First-principles data

Crystal & Space group & System & Method & Remark & Result & observed \\
\hline
cubic CaF3Rb & - & - & PET-OMat-S (machine-learned potential) & - & longitudinal speed of sound in a polycrystal 5.005 km/s; transverse speed of sound in a polycrystal 2.814 km/s; elastic Debye temperature 352.9 K & longitudinal speed of sound = 5.028 km/s (perovskite, 298 K, Hill average of measured single-crystal constants, ultrasonic pulse), transverse speed of sound = 2.821 km/s (cubic perovskite, 298 K, isotropic Hill average of measured single-crystal elastic constants, ultrasonic pulse), Debye temperature = 358.7 K (cubic perovskite, 298 K, from elastic constants, from Hill-average sound velocities, ultrasonic pulse) \\
rhombohedral Al3O6Y & R3 & in the ScAl3O6 lattice & HSE06 & - & calculated band gap 7.19 eV & - \\
rhombohedral AlGaN2 & R3m & - & PBE & without LO-TO splitting & highest zone-center phonon 691 cm⁻¹ & - \\
Hg2SSe & P3m1 & -2.4% biaxial strain in the (0001) plane & Stillinger-Weber (force field) & - & energy relative to the unstrained cell 9.726 meV/atom; mean in-plane stress, positive in tension -2.486 GPa & - \\
hexagonal Al5Mo & P6_322 & - & AM05 & - & formation energy -0.24 eV per atom & - \\
TiTaC2 & R-3m & +1.5% biaxial strain in the (0001) plane & PBEsol & - & density of states within about 0.2 eV of the Fermi level 0.299 states/eV per atom; mean Fermi velocity 6.561 10⁵ m/s; energy relative to the unstrained cell 8.759 meV/atom; mean in-plane stress, positive in tension 8.986 GPa & - \\
alpha-P2W & - & (001) in-plane biaxial strain of -1.5%, no out-of-plane cell relaxation & PBE & - & density of states within about 0.2 eV of the Fermi level 0.268 states/eV per atom; energy relative to the unstrained cell 9.543 meV/atom; mean in-plane stress, positive in tension -7.063 GPa & - \\
monoclinic In3N4Sc & Cm & - & PET-MAD-S 1.6 (machine-learned potential) & - & volume 15.3 Å³ per atom & - \\